Simulation summary

At the rev-vdW-DF2 level, a 4-atom Sn cluster on a free monolayer of MoS2, with one top S in 16 missing (lowest form found, unreacted with the surface) (remark: the same calculation in r2SCAN+rVV10 missed its lab check; the program warned about an electronic state; the flat form isn't level) shows a binding energy per atom against free atoms (positive if bound) of 2.93 eV.

According to DFT-PBEsol, Mn2/H-Si(111), with one H on every top Si atom (most stable structure found, including reactions with the surface) (remark: the same calculation in r2SCAN+rVV10 missed its lab check; it reacts with the surface, and a lower structure may well be missing; its magnetic state differs between methods) has a binding energy per atom against free atoms (positive if bound) of 2.72 eV.